Simulation summary

CuAlAsCl [R3m] by r²SCAN (remark: doubtful: it includes the strain energy of another functional's geometry) → heat of formation -0.57 eV per atom
Cd₂SSe [R3̄m] by GGA-PBEsol → heat of formation -0.49 eV per atom
Pb₂RuTaO₆ [Pmm2] by DFT-LDA (remark: doubtful: it includes the strain energy of another functional's geometry) → heat of formation -1.99 eV per atom
MnNi₂ [P3̄m1] by DFT-LDA → heat of formation 0.01 eV per atom
Pd2TeSe3 [Pc] by optB86b-vdW (remark: doubtful: it includes the strain energy of another functional's geometry) → heat of formation -0.26 eV per atom
ReSSe [R3m] by r²SCAN (remark: doubtful: it includes the strain energy of another functional's geometry) → heat of formation -0.20 eV per atom
PdAu₆AgIn₂ [P3m1] by MACE-MPA-0 (machine-learned potential) → heat of formation -0.08 eV per atom
Ba2ZnN2 [I4/mmm] by DFT-LDA (remark: doubtful: it includes the strain energy of another functional's geometry) → heat of formation -0.68 eV per atom
In₃GaP₄ [P4̄3m] by PET-MAD-S 1.6 (machine-learned potential) → heat of formation -0.39 eV per atom
KCaZrBiO₆ [F4̄3m] by r²SCAN (remark: doubtful: it includes the strain energy of another functional's geometry) → heat of formation -2.37 eV per atom
YScN₂ [Cm] by GGA-PBE (remark: doubtful: it includes the strain energy of another functional's geometry) → heat of formation -1.75 eV per atom
NbNO [C2/m] by SevenNet-l3i5+D3(BJ) (machine-learned potential) → heat of formation -1.61 eV per atom
TaNbSe₅ [I4mm] by optB86b-vdW (remark: doubtful: it includes the strain energy of another functional's geometry) → heat of formation -0.15 eV per atom
ReRu [R3̄m] by LAK (remark: doubtful: it includes the strain energy of another functional's geometry) → heat of formation 0.06 eV per atom
Ir₃VO₆ [R3] by GGA-PBE → heat of formation -0.91 eV per atom
YSbTeSe [R3m] by DFT-LDA → heat of formation -0.68 eV per atom
HfTi₂NbN₄ [Pmm2] by GGA-PBE → heat of formation -1.56 eV per atom
antiperovskite Co₃GaN by WC → heat of formation -0.21 eV per atom
ZrRuN₂ [R3̄m] by PET-OMat-S (machine-learned potential) → heat of formation -0.77 eV per atom
CoNiGeSi [Pmn2₁] by GGA-PBE → heat of formation -0.32 eV per atom
InGaAl₂Sb₄ [Cm] by GGA-PBEsol → heat of formation -0.10 eV per atom
Ti2AlC MAX phase [P63/mmc] by GGA-PBEsol (remark: doubtful: it includes the strain energy of another functional's geometry) → heat of formation -0.75 eV per atom
HfTiRuN3 [P3m1] by PET-OMAD-S (machine-learned potential) → heat of formation -1.16 eV per atom
DyAl2 [Fd-3m] by GGA-PBE (remark: not the ground state) → heat of formation -0.51 eV per atom